Q: What does HSE06 on r2SCAN geometries give for a Ga atom (bonded to 4 O; 3.79 Å from the defect) at interstitial H (charge -1; as a hydroxyl; nearest metals Zn at 2.7 Å, In at 2.7 Å, Ga at 3.0 Å, Ga at 3.1 Å and In at 3.2 Å) in low-density amorphous structure of InGaZnO4 at 5.24 grams per cubic centimetre (remark: such values missed their lab check; a learned potential made the glass; metals trap two of the electrons, and in HSE06 such forms are almost never as stable as charge +1; includes a lasting rearrangement of the glass)?
A: The C_Q(⁷¹Ga) is 17.6 MHz.